Calculated properties

Ba4CoAu (C2/m, No. 12) / DFT (PBEsol) / formation energy per atom -0.05 eV per atom
Pb2FeTaO6 (P4/mmm, No. 123) / DFT-LDA (remark: not the ground state; doubtful) / formation energy per atom -2.24 eV per atom